Task: estimate the r²SCAN+rVV10 result for KNa2P (potassium sodium phosphide) (Pmmn, #59) (remark: doubtful).
Answer: orientationally averaged effective hole mass (harmonic average) 0.465 m_0

Task: estimate the PBEsol result for a (010) film of Tl2Se5 (about 12 Å thick, with S for the outermost Se).
Answer: ionization potential 4.85 eV

Q: What does PET-OMat-S (machine-learned potential) give for Y3Fe2B2N3 (I4/mmm) (remark: without LO-TO splitting)?
A: The top zone-centre optical mode is 921 cm-1.

Task: estimate the r²SCAN+rVV10 result for CrSeI (Pmmn, #59).
Answer: lattice constant a 3.779 Å, lattice constant b 4.994 Å, cell length c 8.717 Å, D_calc 5.206 g/cc, mean nearest-neighbour distance 2.593 Å and mean interlayer d-spacing 8.717 Å

Q: What does PBEsol+SOC give for silver on the palladium site in ZrPd2O6 (zirconium palladium oxide) (P-31m, #162) (1 out of 6) (remark: doubtful)?
A: The cell spin magnetic moment is 0.479 Bohr magnetons, the largest local spin magnetic moment μ_spin is 0.157 Bohr magnetons and the largest absolute orbital contribution to an atom's magnetic moment is 0.021 Bohr magnetons.

Q: What does HSE06 give for the Sr-Rh-Ga compound SrRh2Ga2 (I4/mmm, #139)?
A: The average DOS within approximately ±0.4 eV of the Fermi level is 0.254 states/eV per atom.

Q: What does r2SCAN give for a neutral Rh-on-Mo antisite in Mo2RhPt (P4/mmm) (32-atom cell)?
A: The avg. 1NN radial relaxation around the defect (+ outward, − inward) is 0.006 Å and the greatest distance moved by any host atom is 0.029 Å.

Task: estimate the PET-OMat-S (machine-learned potential) result for Y3Sc2InN6 (yttrium scandium indium nitride) (C2/m, #12).
Answer: E_form -1.45 eV/atom

Task: estimate the PBEsol result for the (001) surface of ScTi3 (Pmmn) (20.9 Å film).
Answer: γ_surf 1.72 J/m2

Q: What does MACE-MPA-0+D3(BJ) (machine-learned potential) give for Y2TaNbN4O2 (C2, #5)?
A: The Voigt–Reuss–Hill shear modulus is 84.17 GPa, the VRH-averaged elastic modulus E is 220.3 GPa, the highest zone-center phonon frequency of the computed cell is 891.5 cm-1, the alloy formation enthalpy from the Ima2 parent compounds YTaN2O and YNbN2O is 1.793 meV atom⁻¹, the Poisson's ratio (Voigt–Reuss–Hill average) is 0.309 and the longitudinal sound speed in the polycrystalline material is 6.533 km/s.

Task: estimate the LDA result for a (10-10)-oriented surface of La-Ni-Ga compound LaNi2Ga (P63/mmc, #194) (14.4 Å slab).
Answer: electron work function 3.66 eV

Q: What does WC give for palladium on the copper site in Sr2CuO3 (strontium copper oxide) (Immm, #71) (1 out of 5)?
A: The average DOS within approximately ±0.4 eV of the Fermi level is 0.110 states/eV per atom.